DFT results

PBEsol on r2SCAN+rVV10 geometries run on Ruddlesden-Popper Sr3Ti2O7 with Sr-site Pb substitution (x = 4/2 per formula unit), lowest arrangement found, stress-free, space group C2/m, the ideal Ruddlesden-Popper cell's axes a ≤ b (remark: this method missed its lab check; functionals give different space groups) finished: electronic contribution to the permittivity along a = 7.00, ε∞ (E ∥ b) = 6.37, electronic (ion-clamped) permittivity along c = 6.81
PBEsol on r2SCAN+rVV10 geometries run on anatase-structured TiO2–SnO2 ordered as a (100) superlattice, 1 and 1 cation planes in turn, stress-free, space group Pmma, the ideal anatase cell's axes (remark: this method missed its lab check) finished: electronic contribution to the permittivity along a = 5.59, ε∞ (E ∥ b) = 5.14, electronic (ion-clamped) permittivity along c = 5.07
PBEsol on r2SCAN+rVV10 geometries run on perovskite-phase CaSnO3, Pnma, stress-free, axes apc ≤ bpc ≤ cpc (remark: this method missed its lab check) finished: electronic contribution to the permittivity along a = 4.32, ε∞ (E ∥ b) = 4.36, electronic (ion-clamped) permittivity along c = 4.36
LDA run on TiO2:Zn (rutile, 1 Zn_Ti + 1 V_O in 8 f.u.), space group Cm, lowest-energy configuration sampled, fully relaxed at zero pressure, a ≤ b in the parent rutile frame (remark: the same calculation in PBEsol on the r2SCAN+rVV10 structure missed its lab check) finished: electronic contribution to the permittivity along a = 6.38, ε∞ (E ∥ b) = 6.38, electronic (ion-clamped) permittivity along c = 7.15